First-principles data

Ca1 Rh2 Si2 [I4/mmm, tetragonal], (1 0 0) face, film thickness 8.1 Å / r2SCAN+SOC / calculated band gap: 0.00 eV
Al2 B1 In1 N4 [P-42m, tetragonal], neutral N monovacancy, 32-atom supercell / r2SCAN meta-GGA / calculated widest gap in the density of states around EF: 2.094 eV / calculated highest occupied to lowest unoccupied eigenvalue gap: 0.431 eV